Task: estimate the r2SCAN meta-GGA result for Vac_Si migration in TaSi2 [P6222, no. 180] (host-atom diffusion) (remark: not checked against measurements; activation energies built on it missed their lab check).
Answer: migration barrier (within the (001) plane) 0.68 eV and upper bound on the migration barrier (in all three dimensions) 0.91 eV

Task: estimate the ωB97M-V//ωB97X-D3(BJ) result for the gas-phase dissociation SiH3(NHtBu)⁺ → SiH3⁺ + NHtBu (remark: not checked against measurements).
Answer: dissociation energy at 0 K 3.79 eV

Q: What does CCSD(T)//ωB97X-D3(BJ) give for the gas-phase dissociative ionization e⁻ + NbS2 → NbS⁺ + S + 2 e⁻ (remark: not checked against measurements)?
A: The thermochemical threshold energy at 0 K is 12.37 eV.

Q: What does r2SCAN+rVV10 give for a surface Ru atom (bonded to 6 Al and 4 Ru, and to C of the adsorbate; 0.1 Å above the adsorbate-free surface's top heavy atom; one of 2 alike) beside reacted CF2 (split into CF (on Ru) and F (on Al)) on clean RuAl(110) (surface coverage 1.00 nm⁻²) (remark: other products may be lower)?
A: The shortest bond length Ru-Al is 2.56 Å, the longest bond length Ru-Al is 2.68 Å, the shortest bond length Ru-Ru is 2.83 Å, the longest bond length Ru-Ru is 3.06 Å and the bond length Ru-C (to the adsorbate) is 1.93 Å.

Task: estimate the B2GP-PLYP-D3(BJ)//ωB97X-D3(BJ) result for the gas-phase dissociative electron attachment e⁻ + Si(O)HMe → Si(O)Me + H⁻ (remark: not checked against measurements).
Answer: thermochemical threshold energy at 0 K 2.99 eV

Q: What does DFT (PBEsol) give for Sc-doped wurtzite GaN with Sc on 8.33% of cation sites ((0001) film, 0% biaxial strain, Ga44Sc4N48 SQS cell, homogeneous polarization switching via the h-BN-like structure) (remark: not checked against measurements)?
A: The switching barrier is 488.6 meV per formula unit and the energy of the reversed state relative to the start, with the dopants left in place is 0.0 meV per formula unit.

Q: What does r2SCAN+rVV10//rev-vdW-DF2 give for the surface reaction Zn(C2H5)Cl_ads → ZnCl_ads + C2H5_ads over Co(0001) (remark: the same calculation in rev-vdW-DF2 missed its lab check; only an estimate, as no saddle converged; a reactant or product has no intact minimum)?
A: The energy of the transition state relative to the gas-phase reactant is -1.20 eV.

Q: What does HSE06 hybrid DFT give for N at an interstitial site in alpha-Al2O3 [R-3c, no. 167] (charge +2, spin 1/2, about C1 symmetry, nucleus: O with 1 N at 1.33 Å and 3 Al at 1.90 to 2.13 Å, 1.33 Å from the atom with the most spin) (remark: a lower, rearranged state exists)?
A: The net p spin on the atom (in its PAW sphere) is 0.073 electrons.

Q: What does HISS give for interstitial H in amorphous InGaZnO4 (168-atom sample no. 1) (remark: a learned potential made the glass; the activation energy is too high, to judge by measurements; the highest saddle's energy is only estimated)?
A: The long-range migration barrier from the deepest site (charge +1) is 1.64 eV.

Task: estimate the LAK on r2SCAN geometries result for an O atom (bonded to 1 In and 2 Ga; 2.99 Å from the defect) at an O vacancy (charge 0; the missing O was bonded to 2 In and 1 Ga; nearest metals Ga at 1.6 Å, In at 2.0 Å, In at 2.6 Å, In at 2.9 Å and In at 3.7 Å) in amorphous In-Ga oxide (In:Ga = 3:1) (remark: such values missed their lab check; a learned potential made the glass).
Answer: quadrupole coupling C_Q of ¹⁷O 4.51 MHz

Task: estimate the rev-vdW-DF2 result for CH3 surface species on an MoSi2(112) slab (tetragonal, Si-terminated) (remark: this method missed its lab check).
Answer: adsorption energy (negative if bound) -2.84 eV and formation energy (against CH4(g) and H2(g)) -0.38 eV

Q: What does LAK on r2SCAN geometries give for an O atom (bonded to 1 In, 1 Ga and 2 Zn; 2.19 Å from the defect) at interstitial H (charge +1; as a hydroxyl; nearest metals In at 2.5 Å, In at 2.6 Å, Zn at 2.7 Å, In at 2.8 Å and Zn at 2.8 Å) in amorphous In-Ga-Zn oxide (In:Ga:Zn = 1:1:2) (remark: such values missed their lab check; a learned potential made the glass)?
A: The quadrupole coupling C_Q of ¹⁷O is 2.21 MHz.